First-principles data

Crystal  Space group  Functional  Result
CuInTe2  I-42d  an optimally tuned hybrid (PBE-based)  optimally tuned α_SR 28.9 %; spread Ω of the Wannier function used in the optimal tuning 8.79 Å²
SrGe5(P2Se6)3  Pc  r2SCAN+rVV10  formation enthalpy -0.32 eV per atom